(V_N + 2F) defect near the interface of Si3N4 on the polar surfaces of GaN, 1.4 Å into the amorphous Si3N4 from interface 2, the N face, (000-1), of GaN against Si3N4 by HSE06 (remark: one site in one model; not checked against measurements) => binding energy (positive if bound) relative to 2 separate atoms of interstitial F 4.7 Å into the amorphous Si3N4 (Fermi level at the VBM of GaN) 7.73 eV, binding energy (positive if bound) relative to 2 separate atoms of interstitial F 4.7 Å into the amorphous Si3N4 (Fermi level at mid-gap of GaN) 3.92 eV, binding energy (positive if bound) relative to 2 separate atoms of interstitial F 4.7 Å into the amorphous Si3N4 (Fermi level at the CBM of GaN) 1.68 eV